Calculated properties

Interstitial C in MoN (space group Pnma) (most stable site, C takes a site of N and pushes that atom out, C next to 6 Mo, host N displaced off the lattice sites) was studied in r2SCAN meta-GGA, where its smallest ħω of the three localized C modes in a rigid host lattice equals 67 meV, its second-lowest of the three local vibrational mode energies of C (host atoms fixed) equals 75 meV and its ħω_max of the three C modes (fixed host) equals 86 meV.
Within r2SCAN meta-GGA, C migration by the interstitial mechanism in Ta4N3 (space group I4/mmm) (on the way C takes a site of N and pushes that atom out, at the highest saddle for diffusion within the (001) plane, C next to 5 Ta, host N displaced off the lattice sites) is found to have an energy ħω of the lower of the two C modes transverse to the diffusion path (frozen lattice) of 46 meV and a higher vibrational energy ħω of C perpendicular to the migration path (host atoms fixed) of 132 meV.
C diffusing interstitially in RuO₂ (space group P4₂/mnm) (highest saddle point along the three-dimensional migration path, C with 2 O in its first coordination shell) was studied in r2SCAN meta-GGA (remark: run without spin, though r2SCAN would give the crystal moments), where its energy ħω of the lower of the two C modes transverse to the diffusion path (frozen lattice) equals 118 meV and its higher vibrational energy ħω of C perpendicular to the migration path (host atoms fixed) equals 146 meV.
Within RPBE, Cᵢ in Co (space group P6₃/mmc) (FM state, most stable position, C 6-fold coordinated to Co) is found to have a smallest ħω of the three localized C modes in a rigid host lattice of 77 meV, a second-lowest of the three local vibrational mode energies of C (host atoms fixed) of 77 meV and a ħω_max of the three C modes (fixed host) of 79 meV.
Within r2SCAN meta-GGA, C trapped at a vacancy of B in ZrB2 (space group P6/mmm) (C next to 3 B) is found to have a smallest ħω of the three localized C modes in a rigid host lattice of 59 meV, a second-lowest of the three local vibrational mode energies of C (host atoms fixed) of 68 meV and a ħω_max of the three C modes (fixed host) of 68 meV.